First-principles data

With PBEsol ΔSCF on r2SCAN geometries, we obtain for the mean line of the regular Ta atoms inside the electrode in a stack of metal-insulator-metal stack (amorphous Al2O3, TaN(001) electrodes) (remark: one small model of the interface; the stack has a lower, rebuilt form) a Ta 4f chemical shift with respect to TaF5 vapour (solid's binding energy from the Fermi level, vapour's from the vacuum level) of -11.34 eV.